DFT results

With r2SCAN meta-GGA, we obtain for a Zn-on-Al substitution (next to 11 Al, 2 Cu, 1 Ir and 1 Ru) in Al8Cu2IrRu (C222) (1 in 24) a lattice parameter a of 5.034 Å, a b of 8.404 Å, a c lattice constant of 8.567 Å, a ⟨d⟩ from the doped site to its 15 NNs of 2.964 Å and a ΔV_atom/V_atom of 0.124 %.
Calculations on neutral Li in an interstitial position in rock-salt cadmium monoxide (32-atom cell, O-rich) with r2SCAN meta-GGA yield a defect formation enthalpy ΔH_f of -0.1 eV.
With DFT-LDA, we obtain for Ti2ZrTe6 (P-31m) an average volume per atom of 25 Å³ per atom.
Calculations on a Ru-on-Fe substitution in B2 iron monoaluminide (1 in 16) with r2SCAN meta-GGA (remark: doubtful: the cells may differ in a second way, such as a distortion that only some of them made, so their differences needn't come from the stated change) yield a ⟨d⟩ from the doped site to its 8 NNs of 2.553 Å.
Calculations on the (1 0 0) GaAuCa surface (Imm2) (6.7 Å film) with DFT (PBEsol) yield a surface energy of 1.1 J/m2.
Calculations on the (1 0 0) NiScSi3 surface (Cmmm) (5.7 Å film) with HSE06 hybrid DFT yield a DOS within ~0.2 eV of E_F of 0.318 states/eV per atom.
Calculations on a thin film exposing the (100) face of MoV2Nb8 (about 8 Å thick (on the ordered crystal's own axes), with W for the outermost V) with r2SCAN meta-GGA yield a work function Φ of 4.1 eV.
Calculations on Mg2Pb4Ge2SeS7 (Fmm2) with PET-OMat-S (machine-learned potential) yield a frequency of the highest optical mode at Γ in the computed cell of 249.9 1/cm.
With optB88-vdW, we obtain for TiSb2P2 (Amm2) (remark: doubtful: it includes the strain energy of another functional's geometry) a mixing energy relative to TiP4 and TiSb4 in the Cmmm structure of 34.53 meV atom⁻¹.
Calculations on the (1 0 0) NiTaSi surface (Pnma) (6.2 Å film) with r2SCAN meta-GGA yield a DOS within ~0.2 eV of E_F of 0.872 states/eV per atom.
With PET-OMAD-S (machine-learned potential), we obtain for a neutral Ru vacancy (site 2 of 2) in Sc5Ru4Ga (P4/mmm) (40-atom cell, from the pure elements) a defect formation enthalpy ΔH_f of 1.2 eV.
With r2SCAN+D3(BJ), we obtain for neutral H in an interstitial position in VCdCsCl6 (P312) (27-atom cell) a total magnetic moment per cell of 7 Bohr magnetons and a maximum local spin moment of 2.207 Bohr magnetons.
Calculations on Au2Sc3Mg (P4/mmm) with PET-OMat-S (machine-learned potential) yield an arithmetic mean of the Voigt and Reuss shear moduli of 26.32 GPa, an isotropic Young's modulus in the Voigt–Reuss–Hill (VRH) scheme of 70.03 GPa, a stiffness matrix element C11 of 98.80 GPa, a stiffness matrix element C12 of 69.94 GPa, a stiffness matrix element C13 of 60.40 GPa and a stiffness matrix element C33 of 67.21 GPa.
Calculations on PtNi3Pd8Co4 (R3m) with DFT (PBEsol) yield a net magnetic moment μ of 0.8 μB/atom.
With mBEEF, we obtain for In2Te3 (P-3m1) a DOS within ~0.4 eV of E_F of 0.443 states/eV per atom.
Calculations on P4SeS5 (P1) with rev-vdW-DF2 (remark: doubtful: it relaxed to a cell whose proportions differ from the given one's by over 8%) yield an average volume per atom of 22 Å³ per atom.